First-principles data

HSE06+D3 gives Na3N2H4Br (P-1) a formation energy of -0.7 eV/atom. PBEsol gives zirconium tungsten boride (ZrW2B4) (Immm) a bulk modulus of 313 GPa. HSE06 gives LiTm2PS2 (R3m) (remark: 4f levels left out) a calculated band gap of 1.5 eV. r2SCAN predicts that intermetallic LuY4In3 (P-31m) (remark: the magnetic order is undecided) has a magnetic moment of 0.1 μB/atom.